Calculated properties

formula; symmetry; functional; result
Ba12Rh2Ag5; C2/m; DFT-r2SCAN; "electrons per atom (filled shells, Ba 5p) 6.0; band centre from the Fermi level (filled shells, Ba 5p) -14.43 eV; electrons per atom (filled shells, Rh 4d) 9.1; band centre from the Fermi level (filled shells, Rh 4d) -1.91 eV; electrons per atom (filled shells, Ag 4d) 9.9; band centre from the Fermi level (filled shells, Ag 4d) -5.05 eV"
Zn2InBi2; I4/mmm; r²SCAN+rVV10; "elastic constant (C11) 52.1 GPa; elastic constant (C12) 35.4 GPa; elastic constant (C13) 24.4 GPa; elastic constant (C33) 59.5 GPa; elastic constant (C44) 16.1 GPa; elastic constant (C66) 3.0 GPa"
MoNi14Al; P4/mmm; r²SCAN + spin-orbit coupling; "orbital moments (spins along c, Mo) -0.003 μB; orbital moments (spins along a, Mo) -0.005 μB"
LaRh3; R-3m; DFT-r2SCAN; "permittivity at 633 nm (ε1) -11; permittivity at 633 nm (ε2) 31"
Sc3GaS2; Immm; DFT-r2SCAN; "quadrupole coupling size (S) 0.768 MHz; highest NQR line (S) 0.423 MHz"
Eu2AmTaO6; P2_1/c; DFT-r2SCAN; "electrons per atom (filled shells, Am 5f) 6.5; band centre from the valence band top (filled shells, Am 5f) -0.77 eV; electrons per atom (filled shells, Ta 5d) 2.3; band centre from the valence band top (filled shells, Ta 5d) -6.46 eV; electrons per atom (filled shells, O 2p) 4.8; band centre from the valence band top (filled shells, O 2p) -5.03 eV"
Ti3PS3; I4132; DFT-r2SCAN; "interband ε2 (3 eV) 6.7; interband ε2 (5 eV) 9.0"
Li4CuI5; R3m; r²SCAN+rVV10 shifted to the HSE06 gap; "refractive index at 589 nm (across c) 1.92; refractive index at 589 nm (along c) 1.90"